Simulation summary

crystal	system	functional	remark	result
2-atom Fe cluster on hydroxylated monoclinic HfO2(-111), with 2.3 terminal OH and 2.3 bridging OH per nm²	most stable 3D or vertical isomer	r2SCAN+rVV10	may include a change of the surface itself	min. d(Fe–Fe), intracluster 2.18 Å; shortest interatomic distance to O in the surface 2.12 Å; cluster net charge from Bader analysis 0.32 e; total Hirshfeld spin moment of the cluster 6.1 Bohr magnetons; E_adh, frozen free-cluster reference (positive = bound) 2.22 eV
hydroxylated α-cristobalite SiO2(101) (single silanols, 4.9 OH/nm²)	C atom (in C16H41N4Nb; bonded to 2 H, N and C; C-N 1.50 Å, C-C 1.51 Å) of reacted Nb(NtBu)(NEt2)3 (turned into C16H41N4Nb (with H2 from the slab, on O)), 0.61 nm⁻² coverage	HSE06 ΔSCF on r2SCAN+rVV10 geometries	not checked against measurements; other products may be lower	core-level C 1s binding-energy shift (relative to C bonded to 2 H, N and C in gaseous Nb(NtBu)(NEt2)3, a mean over 6 such atoms) 0.07 eV